Formula, Space group, Method, Result
AgMo2O2(PO4)(P2O7), P21/c, r²SCAN+U, "electrons per atom (filled shells, Ag 4d) 9.9; band centre from the valence band top (filled shells, Ag 4d) -1.44 eV; electrons per atom (filled shells, Mo 4d) 3.5; band centre from the valence band top (filled shells, Mo 4d) -4.82 eV; electrons per atom (filled shells, P 3p) 1.1; band centre from the valence band top (filled shells, P 3p) -6.61 eV"
Ti2SbSe2, R-3m, r²SCAN+rVV10, "electrons per atom (filled shells, Se 4p) 4.5; band centre from the Fermi level (filled shells, Se 4p) -3.42 eV"